{"formula": "diamond (C)", "case": "W_{C}, net spin 0 μB at charge +2 and 1 μB at charge +1", "xc": "r²SCAN", "remark": "one charge would lose its carrier to a band; such energies were too low in their lab check", "vertical emission energy for radiative electron capture at charge state +2 [eV]": 3.51, "vertical excitation energy from the VBM to the defect level, initial charge state +2 [eV]": 0.85}